Simulation summary

* AlCl3/α-cristobalite SiO2(101) with 4.9 Cl nm⁻², coverage 0.61 per nm², intact: ωB97M-V//r2SCAN+rVV10 (remark: not checked against measurements; counts from the monomer, though the vapour can be largely dimers) adsorption energy, negative when adsorption is favourable -0.64 eV